DFT-r2SCAN predicts that Ag₃Mg₂O₆Sb (P3₁12, No. 151) has a specific heat (300 K) of 0.402 J/g·K.
r2SCAN+rVV10 predicts that In3GaSb4 (P-43m) has a specific heat (300 K) of 0.214 J/g·K.